Calculated properties

At the DFT (PBEsol) level, Mn substituting for W (site 3 of 3) in intermetallic W₇Mo (space group #115) (dopant: Mn, 14.3%) shows a density of states within about 0.4 eV of the Fermi level of 0.653 states/eV per atom, a spin polarisation near the Fermi level of 11.95 %, a net spin moment of the cell of 0.943 μB and a largest spin moment on one atom of 1.082 μB. At the HSE06 hybrid DFT level, FeGaGe (space group Fddd) shows a density of states within about 0.4 eV of the Fermi level of 0.333 states/eV per atom, a spin polarisation near the Fermi level of -9.08 % and a largest spin moment on one atom of 2.638 μB. At the r2SCAN+rVV10 level, Pb substituting for Al in intermetallic RuFeAl₂ (space group #225) (on 1 of 16 sublattice sites) (remark: doubtful: the cells may be in different spin or electronic states, so their differences needn't come from the stated change) shows a density of states within about 0.4 eV of the Fermi level of 0.547 states/eV per atom, a spin polarisation near the Fermi level of -58.61 %, a net spin moment of the cell of 11.77 μB and a largest spin moment on one atom of 1.807 μB. According to HSE06+D3(BJ), P substituting for S (next to 2 Sn and 1 Ti) in ZrTiSn2S8 (space group P2/m) (1 in 16) has a density of states within about 0.4 eV of the Fermi level of 0.149 states/eV per atom. According to GAM, neutral O at an interstitial site in intermetallic Ir₂ZnGa (space group #123) (32 atoms per supercell) has a density of states within about 0.4 eV of the Fermi level of 0.351 states/eV per atom. According to r2SCAN meta-GGA, Cu substituting for Fe in SrFe₂P₄ (strontium iron phosphide) (space group #139) (on 1 of 8 sublattice sites) (remark: doubtful: the average over energy may be far from the value at the Fermi level itself, and can even change the other way) has a density of states within about 0.4 eV of the Fermi level of 0.534 states/eV per atom. According to HSE06 hybrid DFT, a neutral Mo-on-P antisite defect (site 4 of 7) in Ta₂W₂Mo₃P₇ (tantalum tungsten molybdenum phosphide) (space group #156) (56 atoms per supercell) has a density of states within about 0.4 eV of the Fermi level of 0.278 states/eV per atom. At the r2SCAN meta-GGA level, intermetallic Pt₅In₂Ga (space group #55) shows a density of states within about 0.4 eV of the Fermi level of 0.300 states/eV per atom, a shear modulus (Hill average) of 31.26 GPa, a Young's modulus (Hill average) of 88.79 GPa, an energy of mixing from Pt5Ga3 and Pt5In3 in the Pbam structure of -8.477 meV/atom, a Poisson's ratio (Hill average) of 0.420 and a longitudinal speed of sound in a polycrystal of 3.736 km/s. According to r2SCAN+SOC, Pd substituting for Cu in intermetallic Au₃Cu (space group #221) (dopant: Pd, 25%) has a density of states within about 0.4 eV of the Fermi level of 0.298 states/eV per atom. At the DFT (PBEsol) level, the neutral O vacancy (next to 2 Sb) in Ba₃YSb₂O₉ (space group #164) (30 atoms per supercell) shows a density of states within about 0.4 eV of the Fermi level of 0.079 states/eV per atom. At the r2SCAN-L level, ScNi2Al3 (space group P63/mmc) shows a density of states within about 0.4 eV of the Fermi level of 0.416 states/eV per atom. At the DFT-LDA level, P substituting for Ge (next to 4 Ge) in SnGe₃ (tin germanide) (space group #160) (dopant: P, 16.7%) shows a density of states within about 0.4 eV of the Fermi level of 0.181 states/eV per atom. At the r2SCAN+SOC level, Ba substituting for La in LaIn2Sn (space group P4/mmm) (1 in 8) shows a density of states within about 0.4 eV of the Fermi level of 0.483 states/eV per atom. At the optB86b-vdW level, Cd substituting for Ru in B2 RuAl (on 1 of 16 sublattice sites) shows a density of states within about 0.4 eV of the Fermi level of 0.693 states/eV per atom. At the HSE06 hybrid DFT level, Zr substituting for Nb (site 1 of 2) in Nb4ZnAlC2 (space group P-6m2) (1 in 16) shows a density of states within about 0.4 eV of the Fermi level of 0.341 states/eV per atom. According to r2SCAN meta-GGA, Ba₂NiPd₃P₈ (barium nickel palladium phosphide) (space group #115) has a density of states within about 0.4 eV of the Fermi level of 0.304 states/eV per atom and an energy of mixing from BaPd2P4 and BaNi2P4 in the I4/mmm structure of 8.597 meV/atom.